Computed values

Crystal & Case & Theory & Remark & Result \\
\hline
wurtzite AlN with Gd on 33.3% of the cation sites & stress-free, one quasi-random Al32Gd16N48 cell, lowest unconstrained path found for polarization reversal in 48 formula units & r²SCAN+rVV10 & 4f levels left out & volume per cation site (at the transition state) 25.87 Å³; c/a ratio (at the transition state) 1.585; computed band gap (at the transition state) 2.89 eV \\
one N atom replacing one O atom in a-InGaZnO₄ & host O site with Ga/In/Zn/Zn neighbours originally at 1.86/2.17/2.18/2.19 Å, EF at CB minimum, w.r.t. ½N₂ and ½O₂ & HSE & a learned potential made the glass; not checked against measurements, and a related check on crystals missed; a single hole may be bound too weakly; one site in one model & formation energy (charge 0) 4.45 eV \\
gaseous HfF⁻ & triplet, anion of: hafnium monofluoride & ωB97X-D3(BJ) & more diffuse functions might bind the anion more; the ion is at best metastable & zero-point energy 0.033 eV; harmonic wavenumber 539 cm-1 \\
adsorbed MoF₆ on the Si₀.₅Ge₀.₅(100)-2×1 surface with singly Cl-terminated dimers (one Cl per dimer atom) & molecular adsorption, coverage 0.82 nm⁻² & HSE06-D3//r²SCAN+rVV10 & not checked against measurements; the gap nearly closes, so it's sensitive to the cell and method; one random arrangement of the alloy & adsorption energy (negative if bound) -0.28 eV \\
amorphous In-Ga-O with In:Ga = 3:1 & In atom (bonded to 6 O; 3.88 Å from the defect) at interstitial H (charge -1; as a hydroxyl; nearest metals In at 2.6 Å, In at 2.6 Å, In at 2.6 Å, In at 2.8 Å and In at 3.1 Å) & HSE06 on r²SCAN geometries & such values missed their lab check, which had only other elements; a learned potential made the glass; it may ionize in a larger cell; metals trap two of the electrons, and in HSE06 such forms are almost never as stable as charge +1; includes a lasting rearrangement of the glass & quadrupole coupling C_Q of ¹¹⁵In -81 MHz \\
the product complex of the gas-phase silylation Nb((CH3)3CN)(N(CH3)2)3 + Si2H6 → Nb((CH3)3CN)(N(CH3)2)2(SiH3) + SiH3N(CH3)2 & singlet & PW6B95-D3(BJ)//ωB97X-D3(BJ) & not checked against measurements & enthalpy at 298 K relative to the separated reactants -9.6 kJ/mol \\
added carbon atom in amorphous Ta₂N & mean across simulation boxes, uncorrected for zero-point motion & RPBE on rescaled r²SCAN geometries & not checked against measurements; an unconverged hop may be higher; for H in metallic glasses such barriers are mostly above the measured ones; a learned potential made the glass & activation energy of permeation (per atom, from diamond) 1.24 eV; activation energy of diffusion 2.42 eV \\
neutral Mn atom interacting with a neutral Y atom in vacuum & ΔE = E_pair − ΣE_atom, lowest electronic state identified & scalar-relativistic PBE0 & not checked against measurements & interaction energy (1.2 Å apart) 37.85 eV; interaction energy (1.3 Å apart) 22.87 eV; interaction energy (1.4 Å apart) 13.77 eV; interaction energy (1.5 Å apart) 8.033 eV; interaction energy (1.6 Å apart) 4.695 eV; interaction energy (1.8 Å apart) 1.606 eV \\